First-principles data

compound; case; theory; remark; binding energy (positive if bound) relative to 3 separate atoms of interstitial H 5.5 Å into the Si (Fermi level at the VBM of Si) [eV]; binding energy (positive if bound) relative to 3 separate atoms of interstitial H 5.5 Å into the Si (Fermi level at the CBM of Si) [eV]
V_Si-3H complex near the Si₄O₅N₂/Si(001) interface; depth in Si = 3.4 Å, relative to interface 1; hybrid DFT (HSE06); "one site in one model; a nearby site is lower; a lower state of another sort isn't counted; not checked against measurements"; 4.84; 6.24